Simulation summary

neutral Hf atom interacting with a neutral Pb atom in vacuum, lowest state found, referenced to the free atoms by scalar-relativistic CCSD(T) (remark: not checked against measurements) => pair potential V(r) at r = 1 Å 337.1 eV, pair potential V(r) at r = 1.1 Å 216.7 eV
elementary step *SiH$_{2}$I$_{2}$ → *SiHI$_{2}$ + *H on the Ni/Si-terminated (010) facet of NiSi in the cell setting with b < a < c by optB88-vdW//rev-vdW-DF2 (remark: the same calculation in rev-vdW-DF2 missed its lab check) => reaction barrier measured from the adsorbed reactant 0.06 eV, transition-state energy referenced to the vapor-phase reactant -1.12 eV
CO adsorbate on an a-Si$_{2}$N$_{2}$O slab (areal densities in nm⁻²: NH$_{2}$ = 1.7, OH = 3.4, NH = 3.4), coverage 0.85 × 10¹⁴ cm⁻², molecular state by r2SCAN+rVV10 (remark: one small patch, and a learned potential made the glass; the surface is metastable, as it has a lower form; at best metastable, as a reacted form is lower in r2SCAN+rVV10) => shortest nonbonded C···H distance between adsorbate C and surface H 2.62 Å, largest-magnitude change in C-O bond length on adsorption (signed) 0.000 Å
gaseous SnCl(NH2)⁻, doublet, anion of: amidochlorotin by ωB97X-D3(BJ) => zero point energy (ZPE) 0.681 eV, lowest harmonic frequency 133 cm-1, max. harmonic vib. freq. 3587 cm-1
one Ir atom on free-standing pristine monolayer 1T-HfS2 by RPBE on r2SCAN+rVV10 geometries (remark: the same calculation in r2SCAN+rVV10 missed its lab check; may not be converged) => transition-state energy for penetration relative to the free atom -2.17 eV
ZrO$_{2}$:Ca (Pca2₁, 3.12% cation-site substitution, 1.56% of O sites vacant for charge balance), in-plane lattice fixed to the polar phase's (001) plane at -3% biaxial strain, most stable orientation of this phase, one Zr$_{31}$CaO$_{63}$ special quasirandom structure by LDA (remark: not checked against measurements) => theoretical energy band gap (counting any defect levels) 3.52 eV
TiN(111), with a full layer of O in the places of the next N, and H on one O in three, reacted BuNH2 (turned into C4H12N (with H from the slab, with no bond to the surface)), coverage 1.08 per nm² by r2SCAN on r2SCAN+rVV10 geometries (remark: an idealized termination; other products may be lower) => work function (WF) of the surface with the adsorbed species 2.24 eV
bare Ru(0001), reaction Ru(EtCp)(NC4H4) → Ru(EtCp)* + NC4H4* (Ru(EtCp)(NC4H4) = (ethylcyclopentadienyl)(pyrrolyl)ruthenium) at a full inhibitor layer of bis(dimethylamino)dimethylsilane (bound by SiMe2(NMe2)2 → SiC6H17N2* + ½ H2; 1.9 per nm²), 1.57 nm² cell by r2SCAN+rVV10 (remark: not checked against measurements; the inhibitors move aside, over an unknown barrier; the top may be a constrained point on the way into the layer) => ΔE‡ relative to the separated reactants 0.97 eV, ΔE$_{TS}$, inhibited minus uninhibited surface, each at its best site 4.57 eV
polar orthorhombic (Pca21) Hf0.5Zr0.5O2 with W on 6.25% of the cation sites and compensating vacancies on 3.12% of the cation sites, stress-free, one quasi-random Zr15Hf14W2O64 cell, uniform polarization reversal with oxygen crossing the cation planes, through Pbcm by r2SCAN+rVV10 (remark: not checked against measurements) => energy barrier to polarisation reversal, ΔE$_{b}$ 143.6 meV per formula unit, total energy change on polarization reversal with the dopant configuration frozen 3.6 meV per formula unit, P$_{sp}$ (half the switching charge along c) 67.2 μC/cm2
amorphous Si$_{3}$N$_{4}$ slab with NH$_{2}$ and NH densities of 4.3 and 4.3 nm⁻² bearing the N-WF$_{5}$* species left when WF$_{6}$ reacts with N-H* and gives off HF, H2 adsorbed, surface cell area 1.16 nm² by rev-vdW-DF2//r2SCAN+rVV10 (remark: not checked against measurements; one patch of a glass that a learned potential made; the precursor's own reaction is doubtful; the slab has a lower form) => adsorption energy for molecular (undissociated) adsorption, negative if favourable -0.09 eV
amorphous InGaZnO4 (cooled at 3 K/ps), Zn atom (bonded to 5 O; 3.40 Å from the defect) at an O vacancy holding one H (charge -1; as H on metal; the missing O was bonded to 1 In, 1 Ga and 1 Zn; nearest metals In at 1.7 Å, Ga at 1.8 Å, Zn at 2.1 Å, Zn at 2.8 Å and Ga at 3.1 Å) by HSE06 on r2SCAN geometries (remark: such values missed their lab check; a learned potential made the glass; metals trap two of the electrons, and in HSE06 such forms are almost never as stable as charge +1) => ⁶⁷Zn NQCC (C_Q) -17.6 MHz
the gas-phase ion-pair formation e⁻ + Ru(allyl)(CO)2 → Ru(CO)2⁺ + allyl⁻ + e⁻ by PBE0-D3(BJ)//ωB97X-D3(BJ) (remark: not checked against measurements) => thermochemical onset at 0 K 10.18 eV